DFT results

trigonal Cd2SnSSe2 in P-3m1 was studied in DFT-r2SCAN, where its DOS within ~0.2 eV of E_F equals 0.070 states/eV per atom.
cubic MnCo in Pm-3m (ε_[001] = +4.5%, uniaxial) was studied in MS1, where its DOS within ~0.2 eV of E_F equals 0.716 states/eV per atom, its average v_F equals 3.775 10⁵ m/s, its spin polarisation near the Fermi level equals 78.85 %, its largest single-site spin moment (m_max) equals 3.043 μB, its E(ε) − E(0) equals 14.75 meV atom⁻¹ and its σ (uniaxial, tension positive) equals 8.349 GPa.
Within DFT-PBEsol, tetragonal PbPd6Bi in P4/mmm (remark: doubtful: the k-mesh, or the interpolation on it, may be too coarse) is found to have a DOS within ~0.2 eV of E_F of 0.448 states/eV per atom.
cubic Ge3Sn in Fm-3m was studied in WC, where its DOS within ~0.2 eV of E_F equals 0.593 states/eV per atom.
tetragonal Ti2Ni4AlGa in P4/mmm was studied in DFT-r2SCAN, where its DOS within ~0.2 eV of E_F equals 0.860 states/eV per atom.
Mn3Ni5 in Cmmm was studied in DFT (LDA), where its DOS within ~0.2 eV of E_F equals 1.020 states/eV per atom, its spin polarisation near the Fermi level equals 25.24 % and its largest single-site spin moment (m_max) equals 3.226 μB.
Within r²SCAN+rVV10, trigonal V2AgTe4 in P3m1 is found to have a DOS within ~0.2 eV of E_F of 0.414 states/eV per atom, a spin polarisation near the Fermi level of 99.63 % and a largest single-site spin moment (m_max) of 1.832 μB.
Within BLYP+U, tetragonal NpCuPO in P4/nmm is found to have a DOS within ~0.2 eV of E_F of 0.774 states/eV per atom, a spin polarisation near the Fermi level of 76.35 % and a largest single-site spin moment (m_max) of 3.531 μB.
Within DFT-r2SCAN, monoclinic WCo4Ir4 in Cm is found to have a DOS within ~0.2 eV of E_F of 0.918 states/eV per atom, a spin polarisation near the Fermi level of -41.19 % and a largest single-site spin moment (m_max) of 1.887 μB.
Within HISS, tetragonal Ti2Nb2MoNi in P4mm (+3% biaxial (110) strain at constant perpendicular cell length) is found to have a DOS within ~0.2 eV of E_F of 0.749 states/eV per atom.
Within DFT-r2SCAN, NiAs-type nickel(II) sulfide ((0001) plane strained biaxially by -1.5%) is found to have a DOS within ~0.2 eV of E_F of 0.634 states/eV per atom, an average v_F of 3.462 10⁵ m/s, an E(ε) − E(0) of 4.536 meV atom⁻¹ and a mean in-plane stress (negative in compression) of -3.596 GPa.
hexagonal VRu3 in P63/mmc (sheared by +1.8% between the [0001] and [11-20] axes) was studied in DFT-HSE06, where its DOS within ~0.2 eV of E_F equals 1.062 states/eV per atom.
tetragonal MnFe2In3 in P4/mmm was studied in DFT-r2SCAN (remark: not the ground state; doubtful: it relaxed to a cell whose proportions differ from the given one's by over 8%), where its DOS within ~0.2 eV of E_F equals 0.467 states/eV per atom, its spin polarisation near the Fermi level equals -32.54 %, its Voigt–Reuss–Hill shear modulus equals 44.49 GPa, its VRH Young's modulus equals 113.6 GPa, its stiffness matrix element C11 equals 182.6 GPa and its stiffness matrix element C12 equals 43.87 GPa.
Within DFT-r2SCAN, tetragonal Mo3Mn2 in P4/mmm (remark: doubtful) is found to have a DOS within ~0.2 eV of E_F of 0.951 states/eV per atom, a spin polarisation near the Fermi level of 42.03 % and a largest single-site spin moment (m_max) of 2.921 μB.
trigonal V2ZrS4Te2 in P-3m1 (at the lattice parameters of Hf2ZrS4Te2) was studied in DFT (LDA), where its DOS within ~0.2 eV of E_F equals 0.717 states/eV per atom, its spin polarisation near the Fermi level equals 83.33 % and its largest single-site spin moment (m_max) equals 1.257 μB.
Within DFT-PBEsol, tetragonal Sr2Zn3Al5 in P-4m2 ((110) plane strained biaxially by +3%) is found to have a DOS within ~0.2 eV of E_F of 0.379 states/eV per atom, an E(ε) − E(0) of 12.42 meV atom⁻¹ and a mean in-plane stress (negative in compression) of 3.218 GPa.
Within HISS, trigonal Nb3WAl2B2 in P3m1 is found to have a DOS within ~0.2 eV of E_F of 0.310 states/eV per atom.
Within DFT-PBEsol, trigonal Hf2Ni3CuGa2 in P3m1 (ε_[0001] = -1.5%, uniaxial) is found to have a DOS within ~0.2 eV of E_F of 0.468 states/eV per atom, an E(ε) − E(0) of 2.533 meV atom⁻¹ and a σ (uniaxial, tension positive) of -3.759 GPa.
Within DFT-PBEsol, Ba5CuZn4 in P4/mmm is found to have a DOS within ~0.2 eV of E_F of 0.868 states/eV per atom, a Voigt–Reuss–Hill shear modulus of 14.60 GPa, a VRH Young's modulus of 36.70 GPa, a stiffness matrix element C11 of 39.03 GPa, a stiffness matrix element C12 of 16.84 GPa and a stiffness matrix element C13 of 18.76 GPa.
Within DFT-r2SCAN, monoclinic Ta2Re4Mo in C2/m is found to have a DOS within ~0.2 eV of E_F of 0.676 states/eV per atom, a Voigt–Reuss–Hill shear modulus of 150.8 GPa, a VRH Young's modulus of 389.8 GPa, an isotropic Poisson ratio (VRH) of 0.292, an isotropic aggregate V_P of 5.318 km/s and a shear sound speed (polycrystalline) of 2.880 km/s.
monoclinic V5Se2S2 in C2/m was studied in r²SCAN+D3(BJ), where its DOS within ~0.2 eV of E_F equals 0.646 states/eV per atom.
tetragonal Al4NbGa3 in I4/mmm was studied in DFT-PBEsol, where its DOS within ~0.2 eV of E_F equals 0.369 states/eV per atom.
tetragonal Ca2MgNi4Al3 in P-4m2 (ε_[001] = +1.6%, uniaxial) was studied in SCAN (remark: doubtful), where its DOS within ~0.2 eV of E_F equals 0.581 states/eV per atom.
Within DFT-r2SCAN, GdH3 in P63/mmc (-2% biaxial strain in the (0001) plane) is found to have a DOS within ~0.2 eV of E_F of 0.024 states/eV per atom, a spin polarisation near the Fermi level of 78.36 %, a largest single-site spin moment (m_max) of 6.771 μB, an E(ε) − E(0) of 7.079 meV atom⁻¹ and a mean in-plane stress (negative in compression) of -5.481 GPa.
tetragonal FePt2Ni in P4/mmm ((001) plane strained biaxially by -1.5%) was studied in DFT-HSE06, where its DOS within ~0.2 eV of E_F equals 0.280 states/eV per atom, its spin polarisation near the Fermi level equals -35.03 % and its largest single-site spin moment (m_max) equals 3.726 μB.
Within DFT-HSE06, Ti3Pd5 in P4/mmm (+2.4% uniaxial strain along [100]) is found to have a DOS within ~0.2 eV of E_F of 0.468 states/eV per atom, an E(ε) − E(0) of 1.189 meV atom⁻¹ and a σ (uniaxial, tension positive) of 1.052 GPa.
Mg4IrNiIn2 in P-6m2 was studied in DFT-r2SCAN, where its DOS within ~0.2 eV of E_F equals 0.531 states/eV per atom, its Voigt–Reuss–Hill shear modulus equals 31.23 GPa, its VRH Young's modulus equals 83.16 GPa, its stiffness matrix element C11 equals 149.3 GPa, its stiffness matrix element C12 equals 93.21 GPa and its stiffness matrix element C13 equals 38.82 GPa.
MnFe3Pd3Ni in Pmm2 (at 8 GPa) was studied in MS-PBEl, where its DOS within ~0.2 eV of E_F equals 0.556 states/eV per atom, its spin polarisation near the Fermi level equals -48.11 % and its largest single-site spin moment (m_max) equals 3.765 μB.
beta-PtAl was studied in SCAN, where its DOS within ~0.2 eV of E_F equals 0.315 states/eV per atom and its average v_F equals 9.805 10⁵ m/s.
Within DFT-r2SCAN, tetragonal BaMn2In2 in I4/mmm is found to have a DOS within ~0.2 eV of E_F of 0.796 states/eV per atom and a largest single-site spin moment (m_max) of 4.254 μB.
Within OFR2, hexagonal In2N in P63mc (at the lattice parameters of Sc2N) is found to have a DOS within ~0.2 eV of E_F of 0.238 states/eV per atom.
Within BEEF-vdW, Sr2Fe2OSe2F2 in I4/mmm (spins ferromagnetic) is found to have a DOS within ~0.2 eV of E_F of 0.413 states/eV per atom, a spin polarisation near the Fermi level of -25.89 % and a largest single-site spin moment (m_max) of 3.372 μB.